DFT results

Crystal & Case & Functional & Remark & Ta(attacked)–O(leaving) distance [Å] & Internuclear distance r between the target tantalum and the molecule's hydrogen atom that attacks it [Å] & r(attacking H···transferred H) [Å] & Internuclear distance r from the migrating H to the leaving-group O [Å] \\
\hline
amorphous phase of Ta₂O₅ & reaction Ta-O + H2 → Ta-H + H-O of one molecule with one Ta-O bond, reactant state with the molecule at the site, one scissile bond of 1.92 Å picked for a low-energy TS, attacked Ta centre bearing 5 O, departing O bearing 2 Ta at 132° to the scissile bond & r2SCAN+rVV10 & a learned potential made the glass & 1.93 & 2.11 & 0.76 & 2.63 \\